DFT results

With LDA, we obtain for NbSiC2 (space group P3m1) (P3m1 order with 38% unlike pairs) (remark: doubtful: it includes the strain energy of another functional's geometry) an E_f of 0.09 eV/atom. With LAK, we obtain for NaAgO (space group I4/mmm) an E_f of -1.04 eV/atom. Calculations on Hf2Zr4CN5 (space group P3m1) with PBEsol yield an E_f of -1.83 eV/atom. Calculations on Ba2ZrPbO6 (space group P4/mmm) with SCAN (remark: doubtful: it includes the strain energy of another functional's geometry) yield an E_f of -2.80 eV/atom. With PBE, we obtain for SrCu2P2O6 (space group I4/mcm) an E_f of -1.29 eV/atom. With r2SCAN, we obtain for TiTaMo2 (space group Fm-3m) an E_f of -0.11 eV/atom. Calculations on titanium orthosilicate (space group P-3m1) with PBEsol (remark: doubtful: it includes the strain energy of another functional's geometry) yield an E_f of -2.82 eV/atom. With PBE+U, we obtain for Tb2VFeO6 (space group P2_1/c) an E_f of -3.09 eV/atom. Calculations on an atomically thin sheet of LuNbSe6 with r2SCAN (remark: doubtful: it includes the strain energy of another functional's geometry) yield an E_f of -0.94 eV/atom. With optB86b-vdW, we obtain for Sr2TiSnO6 (space group Pmm2) an E_f of -2.93 eV/atom. With SevenNet-l3i5 (machine-learned potential), we obtain for WNbMo2 (space group P2/m) an E_f of -0.10 eV/atom. With WC, we obtain for LiAlPtSn (space group F-43m) an E_f of -0.57 eV/atom. With PBEsol, we obtain for ZnIn2SiO6 (space group P-6m2) (remark: doubtful: it includes the strain energy of another functional's geometry) an E_f of -1.76 eV/atom. With PBE, we obtain for LaLuO3 (space group Pnma) an E_f of -3.58 eV/atom. Calculations on HfNb2N3 (space group Immm) with r²SCAN+rVV10 (remark: doubtful: it includes the strain energy of another functional's geometry) yield an E_f of -1.47 eV/atom. Calculations on divanadium pentoxide (space group I4/mmm) with PBE yield an E_f of -2.12 eV/atom. In experiments on V2O5 (Pmmn), the formation enthalpy is -373 kcal/mol (298 K). With LDA, we obtain for La3Co2 (space group R-3) (remark: doubtful: it includes the strain energy of another functional's geometry) an E_f of -0.04 eV/atom. With SCAN, we obtain for ordered W0.5Mo0.5 (space group R-3m) an E_f of 0.41 eV/atom. Calculations on Sr2HfZrO6 (space group Pmm2) with MACE-MPA-0 (machine-learned potential) yield an E_f of -3.44 eV/atom. Calculations on PdNi2 (space group I4/mmm) (spins ferromagnetic) with PBE yield an E_f of 0.03 eV/atom. Calculations on VNbC2 (space group P-6m2) with MS2 yield an E_f of -0.35 eV/atom. Calculations on lanthanum scandium oxide (space group P3m1) with RPBE yield an E_f of -3.26 eV/atom. Calculations on Nb3CoPd2Ge3 (space group Amm2) with optB88-vdW (remark: doubtful: it includes the strain energy of another functional's geometry) yield an E_f of -0.40 eV/atom. Calculations on La4Zr3O12 (space group R-3) with SCAN (remark: doubtful: it includes the strain energy of another functional's geometry) yield an E_f of -3.86 eV/atom.